First-principles data

Bi1 O4 Pt1 [#60] by r2SCAN+rVV10 → V/N 13.2 Å³/atom
Ba3 Bi1 O4 Sn1 [#129] by r2SCAN → V/N 21.7 Å³/atom